Compound, Space group, Theory, Result
InGa3As2Sb2, R3m, LDA, V/N 26.4 Å3/atom
Cd2SeTe, P-4m2, PET-OMat-S (machine-learned potential), ΔE relative to R3m -4.28 meV/atom